compound  symmetry  functional  result
NbAl  Cmmm  r2SCAN meta-GGA  density of electronic states g(E) within roughly 0.2 eV on either side of the Fermi level 0.409 states/eV per atom
rhombohedral BaBiHfP  R3m  DFT (PBE)  ΔE_f -0.8 eV atom⁻¹
hexagonal SbTe  P6_3/mmc  PBE+D3(BJ)  atomic volume 38 A^3/atom
ScGe2SbSe5  P3m1  GW (G₀W₀@PBE)  calculated bandgap energy 0.9 eV